LaPt4In6 (I-42m); r2SCAN meta-GGA; field gradient Vzz (La) 15.0 ×10²¹ V/m²; field gradient's asymmetry (La) 0.00; quadrupole coupling size (La) 74.9 MHz; highest NQR line (La) 16.1 MHz
monoclinic Sc3TeS (P21/m, No. 11); r2SCAN meta-GGA; field gradient Vzz (Te) 12.6 ×10²¹ V/m²; field gradient's asymmetry (Te) 0.12; field gradient Vzz (S) 1.89 ×10²¹ V/m²; field gradient's asymmetry (S) 0.64; quadrupole coupling size (S) 3.17 MHz; highest NQR line (S) 1.69 MHz
tetragonal La2MoC2 (P42/mnm, No. 136); r2SCAN meta-GGA; field gradient Vzz (La) -18.0 ×10²¹ V/m²; field gradient's asymmetry (La) 0.52; quadrupole coupling size (La) 89.7 MHz; highest NQR line (La) 18.7 MHz; field gradient Vzz (Mo) -8.56 ×10²¹ V/m²; field gradient's asymmetry (Mo) 0.71
monoclinic Ta2Se9 (C2/c, No. 15); r2SCAN+rVV10; field gradient Vzz (Ta) -17.4 ×10²¹ V/m²; field gradient's asymmetry (Ta) 0.41; quadrupole coupling size (Ta) 1334 MHz; highest NQR line (Ta) 281 MHz